When gaseous SrO⁺ (doublet, cation of: strontium monoxide) is calculated with ωB97X-D3(BJ), the Hirshfeld charge on the Sr atom is 1.40 e, the Hirshfeld charge on the O atom is -0.40 e, the Hirshfeld spin population on the Sr atom is 0.05 and the Hirshfeld spin population on the O atom is 0.95.

When gaseous SrO (name: strontium monoxide) is calculated with ωB97X-D3(BJ), the Hirshfeld charge on the Sr atom is 0.80 e and the Hirshfeld charge on the O atom is -0.80 e.